First-principles data

Task: estimate the PET-MAD-S 1.6 (machine-learned potential) result for a (100)-oriented surface of Mg3Au2Zn2 in Cmmm (10.1 Å film).
Answer: surface energy 1.1 J/m²

Task: estimate the HSE06 hybrid DFT result for a (010)-oriented surface of MgCdZnS3 in Imm2 (7.9 Å film).
Answer: surface energy 0.5 J/m²

Task: estimate the GAM result for the (100) surface of SrPtGa3 in Cmcm (12.6 Å film) (remark: doubtful: it includes the strain energy of another functional's geometry).
Answer: surface energy 0.8 J/m²

Task: estimate the PET-OMat-S (machine-learned potential) result for a (010)-oriented surface of Au2ZnAl2 in Pmmn (8.7 Å film).
Answer: surface energy 0.8 J/m²